{"compound": "Ba2CuAs2 (barium copper arsenide)", "space_group": "No. 36", "method": "PET-OMat-S (machine-learned potential)", "formation energy [eV per atom]": -0.78}
{"compound": "Ca2MnRh3", "space_group": "R-3m", "method": "PBEsol", "formation energy [eV per atom]": -0.31}
{"compound": "BiGeTa", "space_group": "No. 129", "method": "SCAN", "remark": "doubtful: it includes the strain energy of another functional's geometry", "formation energy [eV per atom]": 0.05}
{"compound": "Ti2Nb3MoC4", "space_group": "P3m1", "method": "PBEsol", "formation energy [eV per atom]": -0.41}
{"compound": "intermetallic VWMn4", "space_group": "No. 164", "method": "PBEsol", "formation energy [eV per atom]": -0.15}
{"compound": "ClCsS3", "space_group": "No. 160", "method": "PBEsol", "formation energy [eV per atom]": -0.40}
{"compound": "Hf2FePdP2 (hafnium iron palladium phosphide)", "space_group": "No. 115", "method": "MS1", "formation energy [eV per atom]": -0.75}
{"compound": "GaO3Sb", "space_group": "No. 62", "method": "vdW-DF-cx", "remark": "doubtful: it includes the strain energy of another functional's geometry", "formation energy [eV per atom]": -1.62}
{"compound": "Ta6NbMo5", "space_group": "Immm", "method": "HSE06", "formation energy [eV per atom]": -0.16}
{"compound": "Cr4AlN3 (chromium aluminum nitride)", "space_group": "No. 194", "method": "r²SCAN+rVV10", "remark": "doubtful: it includes the strain energy of another functional's geometry", "formation energy [eV per atom]": -0.61}
{"compound": "MgPbS2 (magnesium lead sulfide)", "space_group": "No. 26", "method": "SevenNet-l3i5 (machine-learned potential)", "formation energy [eV per atom]": -0.91}
{"compound": "In2PSb", "space_group": "P-4m2", "method": "HSE06", "remark": "doubtful: it includes the strain energy of another functional's geometry", "formation energy [eV per atom]": 0.16}
{"compound": "Pt3Te2 (platinum telluride)", "space_group": "No. 63", "method": "PET-OMat-S (machine-learned potential)", "formation energy [eV per atom]": -0.11}
{"compound": "AgCd2InSe4 (silver cadmium indium selenide)", "space_group": "No. 8", "method": "PET-OMAD-S (machine-learned potential)", "formation energy [eV per atom]": -0.45}
{"compound": "Pt3Ni5", "space_group": "P4/mmm", "method": "PET-OMat-S (machine-learned potential)", "formation energy [eV per atom]": -0.06}
{"compound": "CuV2Se6 (copper vanadium selenide)", "space_group": "No. 12", "method": "r²SCAN+rVV10", "formation energy [eV per atom]": -0.53}
{"compound": "PdNi2AuIn2", "space_group": "Cmmm", "method": "WC", "remark": "doubtful: it includes the strain energy of another functional's geometry", "formation energy [eV per atom]": -0.11}
{"compound": "intermetallic Y2ZrIr3", "space_group": "No. 123", "method": "PBEsol", "formation energy [eV per atom]": -0.79}
{"compound": "SnTaMoS6", "space_group": "P3m1", "method": "HSE06", "remark": "doubtful: it includes the strain energy of another functional's geometry", "formation energy [eV per atom]": -0.62}
{"compound": "Sr2VSe4 (strontium vanadium selenide)", "space_group": "No. 139", "method": "PBEsol", "formation energy [eV per atom]": -1.31}
{"compound": "intermetallic Ir2Rh4Al3Cd3", "space_group": "No. 47", "method": "r²SCAN+SOC", "remark": "doubtful: it includes the strain energy of another functional's geometry", "formation energy [eV per atom]": -0.60}
{"compound": "RuCu5Al", "space_group": "R3m", "method": "PBEsol", "formation energy [eV per atom]": 0.07}
{"compound": "intermetallic Fe2Ir4GaAl", "space_group": "No. 123", "method": "PBEsol", "formation energy [eV per atom]": -0.32}
{"compound": "PdPbBr6 (palladium lead bromide)", "space_group": "No. 166", "method": "BEEF-vdW", "formation energy [eV per atom]": -0.65}
{"compound": "LiBa2CuP2 (lithium barium copper phosphide)", "space_group": "No. 187", "method": "HSE06", "formation energy [eV per atom]": -0.95}
{"compound": "C4H12CdI2N4Se4", "space_group": "No. 43", "method": "r²SCAN+D3(BJ)", "remark": "doubtful: it includes the strain energy of another functional's geometry", "formation energy [eV per atom]": -0.18}
{"compound": "monoclinic wolframite-type CuWO4", "space_group": "P2/c", "method": "LDA", "remark": "not the ground state; doubtful", "formation energy [eV per atom]": -1.91, "expt.": "CuWO4 (P-1): formation enthalpy = -1105 kJ/mol, or -1.9088 eV/atom (298 K)"}
{"compound": "LaKF4 (lanthanum potassium fluoride)", "space_group": "No. 123", "method": "r2SCAN", "formation energy [eV per atom]": -4.04}
{"compound": "C2CuKN2", "space_group": "No. 166", "method": "r2SCAN", "formation energy [eV per atom]": -0.13}
{"compound": "TiFe3Tl2", "space_group": "P4/mmm", "method": "BLYP", "remark": "doubtful: it includes the strain energy of another functional's geometry", "formation energy [eV per atom]": 0.45}
{"compound": "Ba2La2S5 (barium lanthanum sulfide)", "space_group": "No. 46", "method": "PET-OMAD-S (machine-learned potential)", "formation energy [eV per atom]": -1.95}
{"compound": "La2PtP2 (lanthanum platinum phosphide)", "space_group": "No. 194", "method": "r2SCAN", "formation energy [eV per atom]": -1.66}